Simulation summary

Compound & System & Theory & Remark & E$_{vac}$(modified) − E$_{vac}$(unmodified), each relative to the potential deep in the slab [eV] \\
\hline
Si(111), with one H on each top Si atom, after adsorbing 3.5 H per nm² & 1.15 nm² cell & r2SCAN+rVV10 & a rebuilt layer, which a real surface needn't reach; this method missed its lab check on level shifts & 0.00 \\
a rearranged form of amorphous Si3N4 with NH2 and NH, after replacing 3.4 NH2 per nm² by F & 1.16 nm² cell & rev-vdW-DF2//r2SCAN+rVV10 & a rebuilt layer, which a real surface needn't reach; one patch of a glass that a learned potential made; the starting surface has a lower form & 1.03 \\
clean SrO-terminated tetragonal SrTiO$_3$(001) surface after substitution of 5.0 O nm⁻² by 2 F each & simulation cell with a 1.21 nm² cross-section parallel to the surface & rev-vdW-DF2//r2SCAN+rVV10 & a rebuilt layer, which a real surface needn't reach & 1.93 \\